First-principles data

DFT-r2SCAN predicts that cubic Hf-Ni-Cu-In compound HfNiCuIn (F-43m, no. 216) has a bulk modulus of 150 GPa. DFT-r2SCAN predicts that NiAl (P213) has a bulk modulus of 170 GPa. When NiAl (Pm-3m) is measured, the bulk modulus is 166 GPa. r2SCAN+rVV10 predicts that trigonal ordered TiSe₁.₅S₀.₅ (P-3m1, no. 164) has a bulk modulus of 37 GPa. DFT-r2SCAN gives MnCoNiGe (F-43m) a bulk modulus of 176 GPa. DFT-r2SCAN gives orthorhombic W-Mo-Rh-Ir compound WMoRhIr (Pmmm, no. 47) a bulk modulus of 325 GPa. DFT-r2SCAN gives MgO (P3m1) a bulk modulus of 125 GPa. When MgO (phase not stated) is measured, the bulk modulus is 156 GPa (isothermal, Murnaghan fit to 94.1 GPa, diamond anvil compression). DFT-r2SCAN predicts that CaIn2O4 (Pnma) has a bulk modulus of 150 GPa. DFT-r2SCAN predicts that Sr8AuGa2 (C2/m) has a bulk modulus of 20 GPa. r2SCAN+U+rVV10 gives triclinic InV(BF₄)F₂ (P1, no. 1) a bulk modulus of 13 GPa. DFT-r2SCAN predicts that hexagonal Lu-Pt-Sn compound LuPtSn (P-62m, no. 189) has a bulk modulus of 126 GPa. DFT-r2SCAN gives orthorhombic Sc-Zn-Ga compound Sc₃ZnGa (Cmcm, no. 63) a bulk modulus of 76 GPa. DFT-r2SCAN gives orthorhombic LiAsF₆·H₂O (Imma, no. 74) a bulk modulus of 25 GPa.